DFT results

Within HSE06, the (100) surface of LaFe2AlO6 (space group Imm2) (8.4 Å film) is found to have an ionization energy of 6.63 eV.